With HSE06 on r²SCAN+rVV10 geometries, we obtain for layered hexagonal AlN alloyed with Sr and Ti (25% and 25% of the cation sublattice, respectively), flat layers imposed (zero stress, one Al₂₄Sr₁₂Ti₁₂N₄₈ special quasirandom structure (SQS)) (remark: not checked against measurements) a ΔE vs. wurtzite (B4) of 262.6 meV per formula unit. With r²SCAN+rVV10, we obtain for a Si atom (in SiH3; bonded to 3 H, and to Ge of the surface) of the adsorbed product of the step Ge-H* + SiH3(NiPr2) → Ge-SiH3* + HNiPr2 on Ge(100)-(2×1), with one H on each dimer atom (coverage 0.78 per nm²) (remark: the product may have lower forms) a distance from Si to its nearest bonded H neighbour of 1.48 Å, a Si-H bond length (max) of 1.49 Å, a bond length between adsorbate Si and surface Ge of 2.37 Å and a vertical distance above the highest heavy atom of the adsorbate-free surface of 2.2 Å. Calculations on Al at the coincidence interface of Mo(110) with two sheets of graphene (substituting on the most compressed Mo site, one solute atom per 1.12 nm², matched at 16:22 surface cells, rotated by 6.2°, graphene strained by -0.1% and -2.6%) with r²SCAN+rVV10 (remark: not checked against measurements; an idealized interface, with no sites tried inside the graphene) yield a segregation energy relative to a substitutional site in bulk Mo (negative = favorable segregation) of 0.20 eV. With optB88-vdW//rev-vdW-DF2, we obtain for the reaction MoH2Cp2* + H* → MoHCp2* + H2* on Mo/N-terminated β-Mo2N(001) (remark: this method puts whole depositions too far uphill; an adsorbate's ring lies on the surface, and has nearly left its metal) a surface reaction energy ΔE, each adsorbate in its own cell of 0.54 eV. With r²SCAN+rVV10, we obtain for wurtzite AlN with Mg on 12.5% of the cation sites and Zr on 12.5% of the cation sites, with the dopants filling whole columns along c (stress-free, Al36Mg6Zr6N48 cell, lowest unconstrained path found for polarization reversal in 48 formula units) (remark: not checked against measurements) a ΔE_sw (switching barrier) of 72.3 meV per formula unit. Calculations on the gas-phase insertion RhH(CO)4 + SiCl2 → Rh(SiHCl2)(CO)4 with PW6B95-D3(BJ)//ωB97X-D3(BJ) (remark: the same calculation in ωB97M-V missed its lab check on transition metals' reaction enthalpies) yield an enthalpy change from reactants to products at 298 K of -189.7 kJ mol⁻¹. With r²SCAN+rVV10, we obtain for a polar Pca2_1 ZrO₂(001) slab between the (110) faces of two molybdenum electrodes shorted together (8 cation planes thick, bcc Mo strained to fit the film, abrupt single-domain model, polarization counted from cubic fluorite, with 1/2 N added for each outermost cation at its top interface, polarized away from the top interface) (remark: the same calculation in HSE06 missed its lab check) an electron Schottky barrier height with polarization pointing away from the interface of 1.52 eV, a φ_Bn at the interface where P points from the film into the electrode of 1.45 eV, a hole barrier height for polarization directed away from the interface of 2.90 eV and a hole injection barrier at the electrode to which the polarization points of 2.97 eV. Calculations on diffusion of the pair of substitutional Zr and a vacancy on Al sites along the Σ5 (310)[001] symmetric tilt grain boundary in CsCl-type IrAl with r2SCAN meta-GGA (remark: not checked against measurements; a path might leave an antisite behind) yield a migration barrier along [1-30] of 5.90 eV, a minimum migration barrier over directions, relative to the bulk value of 0.10 eV and a migration barrier in the easiest direction minus the bulk's, plus the segregation energy of -2.11 eV. With r2SCAN meta-GGA, we obtain for B migration by the interstitial mechanism in Mo2C in Pbcn (at the highest saddle for diffusion within the (010) plane, B next to 1 C, host C displaced off the lattice sites) a smallest ħω of the three localized B modes in a rigid host lattice of 73 meV, an intermediate ħω of the three localized B modes in a rigid host lattice of 78 meV and a highest vibrational mode energy ħω of B (host atoms fixed) of 88 meV. With HSE06 hybrid DFT, we obtain for a silver dopant on a gallium site in GaP (spin-polarized, total moment 1 μB at charge state -1 and 0 μB at charge state -2) (remark: such energies were too low in their lab check) a vertical emission energy for radiative capture of an electron by the defect in charge state -1 of 1.28 eV, a vertical absorption energy for exciting an electron from the defect at charge -2 to the conduction band of 1.55 eV, a classical (Franck-Condon) emission energy for radiative hole capture at charge -2 of 0.70 eV and an E_opt (vertical), hole photoionization to the valence band from charge -1 of 0.98 eV. Calculations on a cobalt dopant on a hafnium site in zircon-type HfSiO₄ (charge +1, spin 3, about C1 symmetry, nucleus: Si with 4 O at 1.59 to 1.67 Å, 3.34 Å from the atom with the most spin) with PBEsol on HSE06 geometries (remark: a lower, rearranged state exists; the ground state is unsure) yield a spin density integrated over the atom's Voronoi cell of -0.005 electrons. With r2SCAN meta-GGA, we obtain for an H atom (neighbours Zn at 1.72 Å (which has 3 O), In at 1.96 Å (4 O); nearest O at 2.44 and 2.46 Å) at an O vacancy with one H 2.2 Å away (charge -1; as H on metal; the missing O was bonded to 2 In and 1 Ga; the metals nearest to the vacant site are In at 1.4 Å, In at 1.9 Å, Ga at 2.9 Å, Zn at 3.0 Å and Ga at 3.1 Å) in low-density a-InGaZnO₄ (ρ = 5.53 g/cm³) (remark: such values missed their lab check, which had only other elements; a learned potential made the glass; it may ionize in a larger cell; metals trap two of the electrons, and in HSE06 such forms are almost never as stable as charge +1) a quadrupolar coupling C_Q(²H) of -0.035 MHz and a quadrupolar asymmetry of 0.70. Calculations on Hf on Y's site next to interstitial O in cubic Y2O3 in Ia-3 (charge 0, spin 1/2, on the Y site with 6 O at a mean 2.28 Å, about C1 symmetry, nucleus: Y with 7 O at 2.23 to 2.52 Å, 2.52 Å from the atom with the most spin) with r²SCAN on HSE06 geometries (remark: this charge is never the stable one) yield a spin density integrated over the atom's Voronoi cell of 0.005 electrons. Calculations on the protonolysis reaction BF(CH₃)₂(g) + HF(g) → BF₂CH₃(g) + CH₄(g) with CCSD(T)//ωB97X-D3(BJ) (remark: the same calculation in ωB97M-V missed its lab check on activation energies) yield an enthalpy of activation at 298 K (singlet pathway, from separated reactants) of 97.6 kJ mol⁻¹. With r²SCAN+rVV10, we obtain for wurtzite Al0.67Sc0.33N with Ca on 8.33% of the cation sites and Ti on 8.33% of the cation sites (stress-free, one quasi-random Al24Sc16Ti4Ca4N48 cell) a longitudinal wave velocity along the c axis at constant electric displacement of 8.08 km/s. With r2SCAN meta-GGA, we obtain for an O atom (bonded to 4 Ga; 2.95 Å from the defect) at interstitial H (charge -1; as H on metal; nearest metals Ga at 1.6 Å, Ga at 1.7 Å, Ga at 2.7 Å, Ga at 3.1 Å and Ga at 3.1 Å) in amorphous oxide of In and Ga in the atomic ratio 1:5 (remark: not checked against measurements; a learned potential made the glass; usually not the lowest form at this charge; without the cell's charged background, about 0.2 eV higher per unit of positive charge; with the core hole its sign may differ) an initial-state ΔBE(O 1s) vs. the O mean in the defect-free film of -0.24 eV and an initial-state oxygen 1s core-electron binding energy minus that of the same atom without the defect of -0.21 eV.